Simulation summary

BEEF-vdW on rev-vdW-DF2 geometries predicts that an ordered monolayer of the thiol C6H6S (R-SH → RS* + H*, R = phenyl, H* on a surface anion) on bare rutile TiO2(110) (3.49 molecules per nm², 2 per cell) (remark: not checked against measurements; sensitive to the slab's thickness; protons moved, so the layer isn't quite the equation's product) has a reaction energy per molecule (from the uncoated surface and the gas, negative if favourable) of -0.60 eV.
r2SCAN+rVV10 on rev-vdW-DF2 geometries predicts that an ordered monolayer of the phosphonic acid C6H7O3P (R-PO(OH)2 → RPO3H* + ½ H2, R = phenyl) on clean Ir(111) single-crystal surface (4.49 molecules per nm², 2 per cell) (remark: not checked against measurements; a thicker slab probably binds a little more strongly) has a reaction energy per molecule (from the uncoated surface and the gas, negative if favourable) of -1.87 eV.
BEEF-vdW on rev-vdW-DF2 geometries predicts that an ordered monolayer of the carboxylic acid C12H24O2 (R-COOH → RCOO* + H*, R = undecyl, H* on a surface anion) on bare rutile SnO2(110) (4.66 molecules per nm², 2 per cell) (remark: not checked against measurements; sensitive to the slab's thickness; not every molecule is bonded to the surface; protons moved, so the layer isn't quite the equation's product) has a reaction energy per molecule (from the uncoated surface and the gas, negative if favourable) of -2.29 eV.